Simulation summary

Task: estimate the DFT-r2SCAN result for Cs2PdBr5 (space group I4/mmm, No. 139) (element: Br).
Answer: principal component of the electric field gradient at the bromine nucleus 54.13 10²¹ V/m², asymmetry parameter of the electric field gradient at the bromine site 0.00, ⁷⁹Br nuclear quadrupole coupling constant 404.0 MHz and pure quadrupole resonance frequency of Br-79 202.0 MHz